r2SCAN+SOC run on Ba3Sc4O9 in R-3m, holes finished: thermoelectric power (TEP) at 600 K with doping of 1e+18 per cubic centimetre = 679 μV/K, thermoelectric power (TEP) at 600 K with doping of 1e+19 per cubic centimetre = 482 μV/K, thermoelectric power (TEP) at 600 K with doping of 1e+20 per cubic centimetre = 293 μV/K, thermoelectric power (TEP) at 600 K with doping of 1e+21 per cubic centimetre = 156 μV/K
HSE06+SOC run on 21R-SiC in R3m, electrons finished: thermoelectric power (TEP) at 600 K with doping of 1e+18 per cubic centimetre = -594 μV/K, thermoelectric power (TEP) at 600 K with doping of 1e+19 per cubic centimetre = -396 μV/K, thermoelectric power (TEP) at 600 K with doping of 1e+20 per cubic centimetre = -199 μV/K, thermoelectric power (TEP) at 600 K with doping of 1e+21 per cubic centimetre = -63 μV/K